{"compound": "LaSc(BH4)6", "space_group": "Fm-3, #202", "method": "HSE", "ω of the strongest Raman line (ω > 50 cm⁻¹, HSE06) [1/cm]": 2344, "HSE06-calculated scattering efficiency S of the strongest Raman band above 50 cm⁻¹ [10⁻⁹ per cm and steradian]": 420.8, "HSE06 Raman efficiency summed over all non-longitudinal modes above 50 cm⁻¹ [10⁻⁹ per cm and steradian]": 900.4, "integrated intensity of the strongest Raman mode normalized to the total spectral area, calculated with HSE06 [%]": 47, "ω_max(Γ) in HSE06 without LO-TO splitting [1/cm]": 2451}
{"compound": "Cs7(CN)Br6", "space_group": "R3, #146", "method": "HSE", "remark": "with a line 75% as strong at 2170 cm⁻¹", "ω of the strongest Raman line (ω > 50 cm⁻¹, HSE06) [1/cm]": 73}